α-quartz SiO2, complex of substitutional aluminum on the silicon site and an interstitial hydrogen atom, charge -1, spin 1/2, about C1 symmetry, nucleus: O with 2 Si at 1.61 to 1.62 Å, 2.45 Å from the atom with the most spin by r²SCAN on HSE06 geometries (remark: this charge is never the stable one; in a test radical the isotropic part was over 25% off the all-electron value) -> ¹⁷O hyperfine coupling (Axx + Ayy + Azz)/3 -14.3 MHz, electron–nuclear dipolar coupling constant T for ¹⁷O (A∥ = A_iso + 2T) -3.94 MHz
monoclinic HfO2, interstitial boron atom, charge +2, spin 1/2, about C1 symmetry, nucleus: O with 1 B at 1.44 Å and 3 Hf at 2.20 to 2.31 Å, 1.44 Å from the atom with the most spin by PBEsol on HSE06 geometries (remark: this charge is never the stable one) -> ¹⁷O hyperfine coupling (Axx + Ayy + Azz)/3 -13.3 MHz, electron–nuclear dipolar coupling constant T for ¹⁷O (A∥ = A_iso + 2T) -5.47 MHz, site spin magnetisation (Voronoi-cell integration) 0.039 electrons